Simulation summary

compound & symmetry & method & result \\
\hline
CoIrBeB2 & #129 & r2SCAN meta-GGA & ρ_calc 10.42 g/cm3; ΔE vs. competing phases 111 meV/atom; cohesive energy Ec 5.89 eV/atom; density of states at the Fermi level 0.16 per eV per atom \\
Na2WS4 & #121 & r2SCAN+rVV10 & volume 25 Å^3/atom \\
CsAgO & I4/mmm & r2SCAN+rVV10 & frequency of the highest optical mode at q = 0 neglecting LO–TO splitting 504 cm^-1; Raman shift of the most intense peak 87 cm^-1; scattering efficiency S of the strongest band at Raman shifts above 50 cm⁻¹ 287.9 10⁻⁹ per cm and steradian; total Raman efficiency S_tot for shifts above 50 cm⁻¹ without LO lines 645.2 10⁻⁹ per cm and steradian; area of the dominant Raman line normalised to that of the whole spectrum 45 % \\
TiGeO3 & #148 & r2SCAN with independent particles and HSE06's gap, at long wavelengths & IPA birefringence Δn(0) in the static limit 0.176; zero-frequency IPA refractive index n(0) 2.25 \\